LaSc3N4 [No. 65], P-1-ordered / DFT-PBE / total energy with respect to the Cmmm-ordered phase: 0.000 meV per atom
NbW [I41/amd] / DFT-PBEsol (remark: doubtful: it includes the strain energy of another functional's geometry) / total energy with respect to the Cmmm-ordered phase: 0.329 meV per atom
W2TeO9 [No. 74], Imma ordering, 67% unlike pairs / DFT-PBEsol (remark: doubtful: it includes the strain energy of another functional's geometry) / total energy with respect to the Cmmm-ordered phase: -10.90 meV per atom